Calculated properties

[LAK on r2SCAN geometries] amorphous InGaO_x (In/Ga = 1/5), Ga atom (bonded to 4 O; 3.67 Å from the defect) at an O vacancy (charge +2; the missing O was bonded to 1 In and 2 Ga; nearest metals Ga at 2.1 Å, In at 2.3 Å, Ga at 3.1 Å, Ga at 3.5 Å and In at 3.6 Å) (remark: such values missed their lab check; a learned potential made the glass): quadrupole coupling C_Q of ⁷¹Ga = 13.2 MHz
[LAK on r2SCAN geometries] a-In–Ga–Zn–O with cation ratio In:Ga:Zn = 1:4:1, Ga atom (bonded to 5 O; 2.78 Å from the defect) at interstitial H (charge +1; as a hydroxyl; nearest metals Ga at 2.4 Å, Ga at 2.4 Å, Zn at 2.4 Å, Ga at 2.8 Å and Zn at 3.1 Å) (remark: such values missed their lab check; a learned potential made the glass; the sign means little, as η is near 1): quadrupole coupling C_Q of ⁷¹Ga = -10.6 MHz
[LAK on r2SCAN geometries] amorphous GaZnO_x (Ga/Zn = 5/1), Ga atom (bonded to 4 O; 3.87 Å from the defect) at an O vacancy with one H 2.1 Å away (charge -1; as H on metal; the missing O was bonded to 3 Ga; the metals nearest to the vacant site are Ga at 1.5 Å, Ga at 1.6 Å, Ga at 2.1 Å, Ga at 3.2 Å and Zn at 3.3 Å) (remark: such values missed their lab check; a learned potential made the glass; metals trap two of the electrons): quadrupole coupling C_Q of ⁷¹Ga = 21.1 MHz
[LAK on r2SCAN geometries] amorphous GaZnO_x (Ga/Zn = 2/1), Ga atom (neighbours O at 1.82, 1.84 and 1.88 Å; H at 1.58 Å; nearest metal Zn at 2.90 Å; 1.58 Å from the defect) at an O vacancy with one H 4.1 Å away (charge -1; as H on metal; the missing O was bonded to 2 Ga and 1 Zn; the metals nearest to the vacant site are Zn at 1.3 Å, Ga at 1.4 Å, Ga at 2.5 Å, Ga at 3.3 Å and Ga at 3.7 Å) (remark: such values missed their lab check; a learned potential made the glass; metals trap two of the electrons; includes a lasting rearrangement of the glass): quadrupole coupling C_Q of ⁷¹Ga = 10.7 MHz, field-gradient asymmetry η = 0.72